{"compound": "Zn2STe", "space_group": "P3m1", "method": "PBEsol", "shear modulus (Hill average) [GPa]": 27.10, "Young's modulus (Hill average) [GPa]": 70.70, "elastic constant C11 [GPa]": 97.82, "elastic constant C12 [GPa]": 43.28, "elastic constant C13 [GPa]": 35.15}
{"compound": "InBNSb", "space_group": "R3m", "method": "SevenNet-0 (machine-learned potential)", "remark": "doubtful: it relaxed to a cell whose proportions differ from the given one's by over 8%", "shear modulus (Hill average) [GPa]": 17.77, "Young's modulus (Hill average) [GPa]": 48.47, "elastic constant C11 [GPa]": 83.43, "elastic constant C12 [GPa]": 50.01, "elastic constant C13 [GPa]": 38.29, "elastic constant C33 [GPa]": 115.8}